Computed values

We ran r2SCAN on gamma''-NbNi3 (space group I4/mmm) (+1% [110] uniaxial strain) and found that its frequency of the lowest Γ-point optical mode (negative values denote imaginary frequencies) is 181.7 cm⁻¹.
We ran r²SCAN+D3(BJ) on Sn2SSeTe2 (space group P3m1) ((0001) biaxial strain, ε = +1%) and found that its atomic volume is 28.2 Å^3/atom.
We ran PBEsol on La2Pt4ZnAg3 (space group C222) (+2% biaxial strain in the (100) plane) and found that its atomic volume is 20.2 Å^3/atom.
When Y4MgAg (space group P4/mmm) is calculated with PBEsol, the average DOS within approximately ±0.2 eV of the Fermi level is 1.656 states/eV per atom, the Hill shear modulus is 18.56 GPa, the Young's modulus E in the Hill approximation is 49.29 GPa, the single-crystal elastic constant C11 is 70.03 GPa, the single-crystal elastic constant C12 is 36.15 GPa and the single-crystal elastic constant C13 is 44.78 GPa.
When Ti4ZnSiC2 (space group P-6m2) is calculated with HISS, the calculated band gap E_g is 0.00 eV.
When La2AgIn3 (space group P3m1) (at 4.5 gigapascals) is calculated with MS1, the atomic volume is 25.6 Å^3/atom.
When AgIrS2 (space group R-3m) is calculated with vdW-DF3-opt1 (remark: doubtful: the gap is so narrow that the bands may be inverted), the directionally averaged hole effective mass (harmonic mean) is 0.642 m0.
When Cs3AgAuI (space group I4/mmm) is calculated with MS-PBEl, the directionally averaged hole effective mass (harmonic mean) is 0.456 m0 and the excess enthalpy over a mechanical mixture of P4/mmm Cs3Au2I and P4/mmm Cs3Ag2I is 2.828 meV per atom.
We ran r2SCAN on Mg3Be2CdTe6 (space group Cm) and found that its enthalpy of formation is -0.73 eV per atom.
When GdSc3In2N6 (space group P3m1) is calculated with r2SCAN, the directionally averaged hole effective mass (harmonic mean) is 0.443 m0 and the largest local spin magnetic moment μ_spin is 6.763 μ_B.
We ran MACE-MPA-0 (machine-learned potential) on MoRuNi2 (space group Pmm2) and found that its frequency of the lowest Γ-point optical mode (negative values denote imaginary frequencies) is 85.30 cm⁻¹.
We ran PBEsol on Cd2MgSTe2 (space group Cm) and found that its effective mass of electrons is 0.12 m0.
When CaZrF6 (space group R-3) is calculated with PBEsol, the atomic volume is 19.2 Å^3/atom.
When Mn3HgS2Te2 (space group P3m1) is calculated with PET-OMat-S (machine-learned potential) (remark: not the ground state), the atomic volume is 27.8 Å^3/atom.
When Mg2Hf2AsP3 (space group Pm) (at 6 gigapascals) is calculated with r2SCAN, the average DOS within approximately ±0.2 eV of the Fermi level is 0.141 states/eV per atom.
When Cu3GeS4 (space group I-42m) is calculated with LDA, the enthalpy of formation is -0.46 eV per atom.